r²SCAN run on Ti5Sn (Cmmm) finished: number of interstitial electrons per formula unit = 0.43